Simulation summary

We ran SevenNet-0 (machine-learned potential) on KIrSe2 [P-3m1] and found that its formation energy per atom is -0.6 eV per atom.

When Sn4SiC3 [P-6m2] is calculated with MACE-MPA-0 (machine-learned potential) (remark: doubtful: it includes the strain energy of another functional's geometry), the formation energy per atom is 1.4 eV per atom.